Computed values

Compound, Space group, System, Theory, Remark, Result
Fe6Co4NiPd, C2/m, -, LDA, -, average DOS within approximately ±0.4 eV of the Fermi level 1.122 states/eV per atom; degree of spin polarisation around E_F -54.85 %; largest on-site spin moment 2.633 μ_B
Ru2CuPtO8, Immm, -0.5% biaxial strain in the (100) plane, r²SCAN-L, -, average DOS within approximately ±0.4 eV of the Fermi level 0.631 states/eV per atom
Al2SbAs, P4/mmm, -, LDA, -, average DOS within approximately ±0.4 eV of the Fermi level 0.441 states/eV per atom; highest zone-center phonon frequency of the computed cell 275.4 cm-1
Ni3PdZn4As4, P-43m, -, HSE06, -, average DOS within approximately ±0.4 eV of the Fermi level 0.287 states/eV per atom; highest zone-center phonon frequency of the computed cell 230.9 cm-1; ΔE_mix vs. F-43m NiZnAs and F-43m PdZnAs -1.294 meV/atom
CuHfO3, #161, -, PBEsol, -, average DOS within approximately ±0.4 eV of the Fermi level 0.468 states/eV per atom; degree of spin polarisation around E_F -46.87 %; highest zone-center phonon frequency of the computed cell 720.4 cm-1; largest on-site spin moment 0.599 μ_B
Fe6Co4MnNi, #12, -, r2SCAN, -, average DOS within approximately ±0.4 eV of the Fermi level 0.546 states/eV per atom; degree of spin polarisation around E_F -47.12 %; largest on-site spin moment 3.061 μ_B
ZnAu, #166, superlattice period 2 + 2, PBEsol, -, average DOS within approximately ±0.4 eV of the Fermi level 0.299 states/eV per atom; direction-averaged Drude plasma frequency 8.012 eV; Drude ħω_p (ab-plane component) 8.400 eV; c-axis unscreened plasma energy 7.173 eV; directionally averaged resistivity–mean free path product 9.095 10⁻¹⁶ Ω m²; basal-plane ρλ 8.017 10⁻¹⁶ Ω m²
Sc2AsS, C2/m, -, r2SCAN, -, average DOS within approximately ±0.4 eV of the Fermi level 0.402 states/eV per atom
Ga3AlSb2PN, #6, -, PBEsol, -, average DOS within approximately ±0.4 eV of the Fermi level 0.132 states/eV per atom; G_VRH 36.77 GPa; isotropic Young's modulus in the Voigt–Reuss–Hill (VRH) scheme 94.28 GPa; highest zone-center phonon frequency of the computed cell 498.9 cm-1; ΔE_mix vs. Pmm2 Ga3AlSb3N and Pmm2 Ga3AlP3N 6.985 meV/atom; ν (Hill average) 0.282
Fe2AgAl3, P4/mmm, -, LDA, -, average DOS within approximately ±0.4 eV of the Fermi level 0.842 states/eV per atom; degree of spin polarisation around E_F -23.16 %; largest on-site spin moment 0.321 μ_B
Mg2Hf2AsP3, #6, -, PBEsol, -, average DOS within approximately ±0.4 eV of the Fermi level 0.192 states/eV per atom; G_VRH 51.41 GPa; isotropic Young's modulus in the Voigt–Reuss–Hill (VRH) scheme 130.2 GPa; highest zone-center phonon frequency of the computed cell 326.9 cm-1; ΔE_mix vs. R-3m MgHfAs2 and R-3m MgHfP2 2.909 meV/atom; ν (Hill average) 0.267
Cu2AuAg6Sn3, #12, -, LDA, -, average DOS within approximately ±0.4 eV of the Fermi level 0.308 states/eV per atom
Ti6Mo3WAl2, I4mm, -, r2SCAN, -, average DOS within approximately ±0.4 eV of the Fermi level 0.949 states/eV per atom; highest zone-center phonon frequency of the computed cell 331.5 cm-1; ΔE_mix vs. P4/mmm Ti3Mo2Al and P4/mmm Ti3W2Al 0.282 meV/atom
Sn3Pb3Si4Ge2, #8, -, PBEsol, -, average DOS within approximately ±0.4 eV of the Fermi level 0.090 states/eV per atom; highest zone-center phonon frequency of the computed cell 365.5 cm-1; ΔE_mix vs. Imm2 Sn3Si2Ge and Imm2 Pb3Si2Ge 9.043 meV/atom
SrIr2Ge2, #69, -, LDA, -, average DOS within approximately ±0.4 eV of the Fermi level 0.290 states/eV per atom
Mg3Pd6Ag2Au, C2/m, -, r²SCAN+rVV10, -, average DOS within approximately ±0.4 eV of the Fermi level 0.342 states/eV per atom
TiSSe, #31, -, r²SCAN+SOC, -, average DOS within approximately ±0.4 eV of the Fermi level 0.250 states/eV per atom
MgRuO4, Pnc2, -, PBEsol, -, average DOS within approximately ±0.4 eV of the Fermi level 0.620 states/eV per atom
BaFeRuO6, P312, -, WC, doubtful, average DOS within approximately ±0.4 eV of the Fermi level 0.453 states/eV per atom; largest on-site spin moment 1.872 μ_B
Ga6AlBi7, #160, -, LDA, -, average DOS within approximately ±0.4 eV of the Fermi level 0.096 states/eV per atom
MoCo, Pmma, -, HISS, -, average DOS within approximately ±0.4 eV of the Fermi level 0.628 states/eV per atom
lithium ozonide (LiO3), #44, -, r2SCAN, -, average DOS within approximately ±0.4 eV of the Fermi level 0.200 states/eV per atom
Nb10CrRe, #139, -, r²SCAN+rVV10, -, average DOS within approximately ±0.4 eV of the Fermi level 1.054 states/eV per atom
Ga6N2P3As, P3m1, +2% biaxial strain in the (0001) plane, PBEsol, -, average DOS within approximately ±0.4 eV of the Fermi level 0.063 states/eV per atom; E(ε) − E(0) 8.242 meV/atom; mean biaxial stress (tension positive) 3.693 GPa